First-principles data

Formula & Symmetry & Case & Theory & Result \\
\hline
TiCu2Al & Fm-3m & -3% uniaxial strain along [110] & r2SCAN & lowest zone-center optical phonon frequency (negative if imaginary) 141.0 cm^-1 \\
Fr$_{2}$NaGaCl$_{5}$F & #107 & shear strain of +1.8% between the [110] and [001] directions & r2SCAN & lowest zone-center optical phonon frequency (negative if imaginary) 26.17 cm^-1; direction-averaged optical dielectric constant 2.827; zero-frequency electronic refractive index (directional average) 1.681 \\
Cd4MgSeTe4 & I-4m2 & - & HSE06 & lowest zone-center optical phonon frequency (negative if imaginary) 31.30 cm^-1 \\
SrFeCoSi$_{2}$ & #119 & (001) in-plane biaxial strain of +2.25%, no out-of-plane cell relaxation & HSE06 & lowest zone-center optical phonon frequency (negative if imaginary) 133.8 cm^-1 \\
Zr$_{2}$Zn$_{3}$Ga & #25 & - & MACE-MPA-0 (machine-learned potential) & lowest zone-center optical phonon frequency (negative if imaginary) 87.16 cm^-1 \\
B2NP & P3m1 & - & N12 & lowest zone-center optical phonon frequency (negative if imaginary) 281.4 cm^-1 \\
Cs$_{2}$AgRhCl$_{6}$ & #164 & - & r2SCAN & lowest zone-center optical phonon frequency (negative if imaginary) 39.97 cm^-1; direction-averaged optical dielectric constant 3.141; zero-frequency electronic refractive index (directional average) 1.772 \\
Sr$_{4}$GeTeI$_{2}$ & #10 & +3% strain along [100], no Poisson relaxation & r2SCAN & lowest zone-center optical phonon frequency (negative if imaginary) 22.06 cm^-1 \\
SrSnF6 & P312 & +3.6% shear strain between [11-20] and [1-100] & r2SCAN+D3(BJ)-ATM & lowest zone-center optical phonon frequency (negative if imaginary) 46.91 cm^-1; direction-averaged optical dielectric constant 1.991; zero-frequency electronic refractive index (directional average) 1.411 \\
tungsten thiotetrachloride & #2 & at 1 gigapascals & HSE06+D3(BJ) & lowest zone-center optical phonon frequency (negative if imaginary) 52.39 cm^-1 \\
Ba$_{2}$Sn$_{3}$O$_{8}$ & #12 & (001) in-plane biaxial strain of +0.75% & r2SCAN & lowest zone-center optical phonon frequency (negative if imaginary) 94.67 cm^-1 \\
CsLiAg$_{2}$Te$_{2}$ & #164 & - & PBEsol & lowest zone-center optical phonon frequency (negative if imaginary) 16.72 cm^-1 \\